DFT (r2SCAN) run on ZnCu2Ir (P4/mmm, no. 123) (remark: metallic, and in good metals electrons carry most of the heat) finished: B/G = 2.78, compressional wave velocity = 4.81 km s⁻¹, speed of sound (transverse waves) = 2.37 km s⁻¹, vm = 2.66 km s⁻¹, Debye temperature = 341 K, κ_min = 0.98 W/m-K
DFT (r2SCAN) run on MoZr3 (Imm2, no. 44) (remark: metallic, and in good metals electrons carry most of the heat) finished: B/G = 2.51, compressional wave velocity = 4.86 km s⁻¹, speed of sound (transverse waves) = 2.48 km s⁻¹, vm = 2.78 km s⁻¹, Debye temperature = 300 K, κ_min = 0.72 W/m-K
DFT (r2SCAN) run on RhMgP (Pnma, no. 62) (remark: metallic, and in good metals electrons carry most of the heat) finished: B/G = 2.42, compressional wave velocity = 6.16 km s⁻¹, speed of sound (transverse waves) = 3.18 km s⁻¹, vm = 3.56 km s⁻¹, Debye temperature = 432 K, κ_min = 1.2 W/m-K
DFT (r2SCAN) run on RhSmSi3 (I4mm, no. 107) (remark: metallic, and in good metals electrons carry most of the heat) finished: B/G = 2.05, compressional wave velocity = 5.72 km s⁻¹, speed of sound (transverse waves) = 3.11 km s⁻¹, vm = 3.47 km s⁻¹, Debye temperature = 400 K, κ_min = 1.0 W/m-K
DFT (r2SCAN) run on Zn3Ag2F8 (C2/m, no. 12) finished: B/G = 8.01, compressional wave velocity = 3.81 km s⁻¹, speed of sound (transverse waves) = 1.25 km s⁻¹, vm = 1.42 km s⁻¹, Debye temperature = 176 K, κ_min = 0.61 W/m-K
r2SCAN+U run on Mn2Ba3O6 (I4/mmm, no. 139) finished: B/G = 2.01, compressional wave velocity = 5.34 km s⁻¹, speed of sound (transverse waves) = 2.92 km s⁻¹, vm = 3.26 km s⁻¹, Debye temperature = 390 K, κ_min = 1.0 W/m-K
DFT (r2SCAN) run on Sc2SiS (R-3m, no. 166) (remark: metallic, and in good metals electrons carry most of the heat) finished: B/G = 1.79, compressional wave velocity = 6.77 km s⁻¹, speed of sound (transverse waves) = 3.83 km s⁻¹, vm = 4.26 km s⁻¹, Debye temperature = 474 K, κ_min = 1.1 W/m-K
DFT (r2SCAN) run on Ru3MgY4 (P4/mmm, no. 123) (remark: metallic, and in good metals electrons carry most of the heat) finished: B/G = 2.22, compressional wave velocity = 4.70 km s⁻¹, speed of sound (transverse waves) = 2.49 km s⁻¹, vm = 2.78 km s⁻¹, Debye temperature = 300 K, κ_min = 0.71 W/m-K